First-principles data

Calculations on a surface Mo atom (bonded to O and 10 Mo, and to F of the adsorbate; 1.1 Å below the adsorbate-free surface's top heavy atom; one of 3 alike) beside intact adsorbed MoF6 on (110) surface of molybdenum with a 2×1 superstructure of oxygen in threefold hollows at half-monolayer coverage (at a coverage of 0.89/nm²) with PBEsol ΔSCF on r2SCAN+rVV10 geometries (remark: its lab check passed, but had no case like this; partly dissociated, with a bond stretched by over 18%; at best metastable, as a reacted form is lower; a bond of the surface opens) yield a Mo 3d5/2 BE (vs. E$_F$, one-point calibration to experiment) of 228.11 eV and a Mo 3d5/2 CLS relative to the substrate component of 0.22 eV.